Computed values

* amorphous Ga-Zn oxide (Ga:Zn = 1:1), Zn atom (bonded to 4 O; 3.65 Å from the defect) (the lower in shift of 2 such) at interstitial H (charge +1; as a hydroxyl; nearest metals Ga at 2.4 Å, Zn at 2.4 Å, Ga at 3.0 Å, Zn at 3.1 Å and Zn at 3.5 Å): r2SCAN (remark: not checked against measurements; a learned potential made the glass; without the cell's charged background, about 0.2 eV higher per unit of positive charge; with the core hole its sign may differ) initial-state Zn 1s binding-energy shift (relative to its element's mean in the defect-free film) -0.41 eV, initial-state Zn 1s binding-energy shift (relative to the same atom without the defect) 0.05 eV
* amorphous In-Ga-Zn-O (In:Ga:Zn = 5:1:6), Zn atom (bonded to 4 O and 1 H; to 4 O without the defect; 2.16 Å from the defect) at interstitial H (charge -1; as H on metal; nearest metals Zn at 1.6 Å, Zn at 1.9 Å, In at 2.0 Å, Zn at 2.2 Å and In at 3.4 Å): r2SCAN (remark: not checked against measurements; a learned potential made the glass; usually not the lowest form at this charge; without the cell's charged background, about 0.2 eV higher per unit of positive charge; with the core hole its sign may differ) initial-state Zn 1s binding-energy shift (relative to its element's mean in the defect-free film) -0.22 eV, initial-state Zn 1s binding-energy shift (relative to the same atom without the defect) 0.09 eV
* amorphous oxide of Ga and Zn in the atomic ratio 1:5, Zn atom (with a share of the trapped electrons; neighbours O at 1.87 Å; nearest metal Zn at 2.45 Å; 3.75 Å from the defect) at an O vacancy holding one H (charge -1; as H on metal; the missing O was bonded to 2 Ga and 1 Zn; nearest metals Ga at 1.6 Å, Zn at 2.0 Å, Ga at 2.9 Å, Zn at 3.0 Å and Zn at 3.3 Å): r2SCAN (remark: not checked against measurements; a learned potential made the glass; metals trap two of the electrons, and in HSE06 such forms are almost never as stable as charge +1; without the cell's charged background, about 0.2 eV higher per unit of positive charge; with the core hole its sign may differ) initial-state Zn 1s binding-energy shift (relative to its element's mean in the defect-free film) 0.93 eV, initial-state Zn 1s binding-energy shift (relative to the same atom without the defect) 0.65 eV
* amorphous In-Ga-Zn-O (In:Ga:Zn = 2:1:3), Zn atom (bonded to 4 O; 3.98 Å from the defect) at an O vacancy (charge 0; the missing O was bonded to 3 In and 1 Zn; nearest metals Zn at 1.9 Å, In at 1.9 Å, In at 2.1 Å, In at 2.3 Å and Ga at 3.3 Å): r2SCAN (remark: not checked against measurements; a learned potential made the glass; with the core hole its sign may differ) initial-state Zn 1s binding-energy shift (relative to its element's mean in the defect-free film) 0.22 eV, initial-state Zn 1s binding-energy shift (relative to the same atom without the defect) -0.04 eV
* amorphous In-Ga-Zn-O (In:Ga:Zn = 1:1:2), Zn atom (bonded to 4 O; 2.51 Å from the defect) at interstitial H (charge -1; as a hydroxyl; nearest metals Zn at 2.4 Å, Zn at 2.5 Å, Zn at 2.5 Å, Ga at 2.5 Å and Zn at 2.9 Å): r2SCAN (remark: not checked against measurements; a learned potential made the glass; it may ionize in a larger cell; metals trap two of the electrons, and in HSE06 such forms are almost never as stable as charge +1; without the cell's charged background, about 0.2 eV higher per unit of positive charge; with the core hole its sign may differ) initial-state Zn 1s binding-energy shift (relative to its element's mean in the defect-free film) 0.06 eV, initial-state Zn 1s binding-energy shift (relative to the same atom without the defect) 0.61 eV